First-principles data

DFT-LDA gives rutile TiO2 with 1 V for Ti and 1 N for O in 16 formula units (lowest arrangement found, stress-free, space group Cm) (remark: not checked against measurements) a calculated band gap of 1.60 eV.

DD-PBE0 on r2SCAN+rVV10 geometries gives a (111)-stacked superlattice of perovskite-structured CaTiO3 and CaZrO3 (period: 1 + 1 cation planes, stress: zero, space group: P21/c) (remark: not checked against measurements) a calculated band gap of 4.76 eV.

HSE06 hybrid DFT gives tetragonal (P42/nmc) Hf0.5Zr0.5O2 with Sc on 9.38% of the cation sites and V on 9.38% of the cation sites (stress-free, one quasi-random Hf13Zr13Sc3V3O64 cell) (remark: not checked against measurements; the tetragonal cell is distorted, and is tetragonal only on average) a calculated band gap (counting any defect levels) of 3.89 eV.

HSE06 on r2SCAN+rVV10 geometries gives wurtzite GaN with 4.17% Zn and 4.17% Sn on the cation sublattice (zero stress, single Ga44Zn2Sn2N48 SQS, lowest-energy unconstrained switching path found, 48 f.u. reversed) a calculated band gap (at the transition state) of 2.84 eV.

r2SCAN+rVV10 gives antipolar orthorhombic (Pbca) ZrO2 with Ga on 6.25% of the cation sites and compensating vacancies on 1.56% of the O sites (clamped to the polar phase's (001) plane at +2% biaxial strain, in its own lowest orientation, one quasi-random Zr30Ga2O63 cell) (remark: not checked against measurements) a calculated band gap (counting any defect levels) of 4.04 eV.

DFT-LDA gives Sn-substituted perovskite SrZrO3 (2 Sn on Zr sites per 8 formula units) (P21/m, one SQS, σij = 0) (remark: not checked against measurements) a calculated band gap of 3.81 eV.

HSE06 on r2SCAN+rVV10 geometries predicts that orthorhombic (oIII, Pca2_1) ZrO2 with 1.56% of its oxygen sites left vacant without charge compensation ((001) film at +2% biaxial strain, Zr32O63 cell, lowest unconstrained path found for polarization reversal in 32 formula units) has a calculated band gap (at the transition state) of 2.24 eV.

HSE06 on r2SCAN+rVV10 geometries predicts that polar orthorhombic HfO2 (space group Pca2_1) with 3.12% of the cations replaced by Mg and 6.25% by Nb (zero stress, single Hf29Nb2MgO64 SQS, lowest-energy unconstrained switching path found, 32 f.u. reversed) has a calculated band gap (at the transition state) of 4.71 eV.

HSE06 on r2SCAN+rVV10 geometries predicts that rock salt GaN with Ca on 12.5% of the cation sites and Sn on 12.5% of the cation sites (stress-free, one quasi-random Ga36Ca6Sn6N48 cell) (remark: this method missed its lab check) has a calculated band gap (counting any defect levels) of 2.18 eV.

HSE06 on r2SCAN+rVV10 geometries gives wurtzite GaN with Mg on 8.33% of the cation sites and Ta on 4.17% of the cation sites (stress-free, one quasi-random Ga42Mg4Ta2N48 cell, lowest unconstrained path found for polarization reversal in 48 formula units) a calculated band gap (at the transition state) of 2.81 eV.

HSE06 hybrid DFT gives wurtzite AlN with Be on 4.17% of the cation sites and Ti on 4.17% of the cation sites (stress-free, one quasi-random Al44Be2Ti2N48 cell) (remark: this method missed its lab check) a calculated band gap (counting any defect levels) of 4.48 eV.

HSE06 on r2SCAN+rVV10 geometries gives the nonpolar orthorhombic Pbcn polymorph of HfO2 at cation fractions of 3.12% Ba and 6.25% Nb (relaxed lattice parameters and positions (zero stress), one Hf29Nb2BaO64 SQS, no configurational averaging) (remark: not checked against measurements) a calculated band gap (counting any defect levels) of 4.86 eV.

HSE06 on r2SCAN+rVV10 geometries gives monoclinic (P21/c) ZrO2 with Ba on 6.25% of the cation sites and Ta on 12.5% of the cation sites (stress-free, one quasi-random Zr26Ta4Ba2O64 cell) (remark: not checked against measurements) a calculated band gap (counting any defect levels) of 4.73 eV.

HSE06 on r2SCAN+rVV10 geometries gives orthorhombic (oIII, Pca2_1) ZrO2 with 3.12% of its oxygen sites left vacant without charge compensation ((001) film at 0% biaxial strain, Zr32O62 cell, lowest unconstrained path found for polarization reversal in 32 formula units) a calculated band gap (at the transition state) of 2.12 eV.

HSE06 on r2SCAN+rVV10 geometries predicts that Pca2₁ HfO2 with 12.5% Sc on cation sites, compensated by vacancies on 3.12% of O sites ((111) thin film, in-plane biaxial strain 0%, one Hf28Sc4O62 quasirandom supercell, homogeneous ferroelectric switching along the Pbcm path in which O²⁻ penetrates the cation planes) has a calculated band gap (at the transition state) of 5.17 eV.

HSE06 on r2SCAN+rVV10 geometries gives the nonpolar orthorhombic Pbcn polymorph of HfO2 at cation fractions of 6.25% La and 6.25% Nb (Hf28La2Nb2O64 SQS supercell, one configuration, matched to the polar phase's (001) plane at -2% biaxial strain, own lowest-energy orientation) (remark: not checked against measurements) a calculated band gap (counting any defect levels) of 5.02 eV.

r2SCAN+rVV10 predicts that perovskite CaTiO3 with 1 Zn for Ti and 1 O vacancy in 8 formula units (lowest arrangement found, stress-free, space group P1) (remark: not checked against measurements) has a calculated band gap of 2.00 eV.

DFT (PBEsol) gives tetragonal P42/nmc ZrO2 with Si and Ti substituting 3.12% and 3.12% of the cations, respectively (relaxed lattice parameters and positions (zero stress), one Zr30SiTiO64 SQS, no configurational averaging) (remark: not checked against measurements) a calculated band gap (counting any defect levels) of 3.34 eV.

HSE06 on r2SCAN+rVV10 geometries gives a PtS2 monolayer on a polar single-layer CuGaP2Se6 substrate ((√3×√3)R30° on (1×1), polar layer strained to fit, with PtS2 on its Cu-free face and its dipole pointing away from that face) (remark: not checked against measurements; the polarity is only the starting one, as the polar layer doesn't keep both) a calculated band gap of 1.40 eV.

HSE06 on r2SCAN+rVV10 geometries predicts that N-substituted o-HfO2 (Pca2₁, polar) with N on 3.12% of anion sites and compensating vacancies on 1.56% of O sites ((001) orientation, 0% equibiaxial strain, Hf32O61N2 simulation cell, homogeneous switching through the tetragonal (T) phase) has a calculated band gap (at the transition state) of 5.07 eV.

r2SCAN+rVV10 predicts that a bilayer of HfSSe (S-Hf-Se from the bottom) on HfS2 in AbC AcB stacking (sites lettered from the bottom, anions in capitals, strained to a common lattice) (remark: not checked against measurements) has a calculated band gap of 0.97 eV.

DFT-LDA predicts that polar orthorhombic Hf0.5Zr0.5O2 (space group Pca2_1) with 3.12% of the cations replaced by Sr and 6.25% by Ta (relaxed lattice parameters and positions (zero stress), one Zr15Hf14Ta2SrO64 SQS, no configurational averaging) (remark: not checked against measurements) has a calculated band gap (counting any defect levels) of 3.61 eV.

HSE06 on r2SCAN+rVV10 geometries gives Y,H-codoped t-Hf0.5Zr0.5O2 (P42/nmc) with 3.12% Y on the cation sublattice and 1.56% H on the anion sublattice (relaxed lattice parameters and positions (zero stress), one Zr16Hf15YO63H SQS, no configurational averaging) (remark: not checked against measurements) a calculated band gap (counting any defect levels) of 5.71 eV.

HSE06 on r2SCAN+rVV10 geometries predicts that wurtzite ZnO:Sc with 8.33% cation-site substitution and 4.17% of cation sites vacant for charge compensation (zero stress, single Zn42Sc4O48 SQS, lowest-energy unconstrained switching path found, 48 f.u. reversed) has a calculated band gap (at the transition state) of 2.85 eV.

r2SCAN+rVV10 gives nitrogen-substituted ZrO2 in the antipolar orthorhombic Pbca structure (3.12% of anion sites substituted, compensating vacancies on 1.56% of oxygen sites) (lattice-matched to the (111) plane of the polar phase at -2% biaxial strain, in its own lowest-energy orientation, Zr32O61N2 supercell) (remark: not checked against measurements) a calculated band gap (counting any defect levels) of 3.51 eV.

HSE06 on r2SCAN+rVV10 geometries gives Gd-doped antipolar orthorhombic Pbca ZrO2 with 12.5% Gd on the cation sites and 3.12% charge-compensating O vacancies on the O sites (Zr28Gd4O62 SQS supercell, one configuration, matched to the polar phase's (001) plane at -2% biaxial strain, own lowest-energy orientation) (remark: not checked against measurements; 4f levels left out) a calculated band gap (counting any defect levels) of 5.24 eV.

HSE06 hybrid DFT gives tetragonal P42/nmc ZrO2 with La and V substituting 9.38% and 9.38% of the cations, respectively (relaxed lattice parameters and positions (zero stress), one Zr26La3V3O64 SQS, no configurational averaging) (remark: not checked against measurements; the tetragonal cell is distorted, and is tetragonal only on average) a calculated band gap (counting any defect levels) of 4.02 eV.

DFT (PBEsol) predicts that h-BN-like AlN with 25% Dy substitution on the cation sublattice, layers constrained to be planar (relaxed lattice parameters and positions (zero stress), one Al36Dy12N48 SQS, no configurational averaging) (remark: the same calculation in HSE06 missed its lab check; 4f levels left out) has a calculated band gap (counting any defect levels) of 1.52 eV.

HSE06 on r2SCAN+rVV10 geometries predicts that polar orthorhombic (Pca21) Hf0.5Zr0.5O2 with Ga on 12.5% of the cation sites and compensating vacancies on 3.12% of the O sites ((111) film at 0% biaxial strain, one quasi-random Hf14Zr14Ga4O62 cell, lowest unconstrained path found for polarization reversal in 32 formula units) has a calculated band gap (at the transition state) of 5.09 eV.

HSE06 on r2SCAN+rVV10 geometries gives polar orthorhombic (Pca21) ZrO2 with Y on 6.25% of the cation sites and Nb on 6.25% of the cation sites ((001) film at +2% biaxial strain, one quasi-random Zr28Y2Nb2O64 cell, uniform polarization reversal through the tetragonal structure) (remark: the band's highest image may be no saddle; the tetragonal structure is no minimum here, so the path may pass by others) a calculated band gap (at the transition state) of 4.91 eV.

HSE06 on r2SCAN+rVV10 geometries gives layer-ordered Y-substituted AlN (layered hexagonal, no buckling allowed, 25 cation% Y in total, all in alternate basal planes) (no external stress, supercell composition Al36Y12N48) (remark: this method missed its lab check) a calculated band gap (counting any defect levels) of 2.83 eV.

HSE06 on r2SCAN+rVV10 geometries gives a (111) superlattice of perovskite BaTiO3 and BaSnO3 (3 and 1 cation planes in turn, stress-free, space group C2) (remark: not checked against measurements) a calculated band gap of 3.92 eV.